Simulation summary

When a solute Zn atom at the [1-10] symmetric tilt CSL boundary Σ19(331) in FCC Cu (Cu substitutional site, 3.3 Å off the boundary plane, 1 solute/1.11 nm²) is calculated with r2SCAN (remark: this method missed its lab check), the segregation energy from a substitutional site in bulk Cu (negative if bound) is 0.00 eV.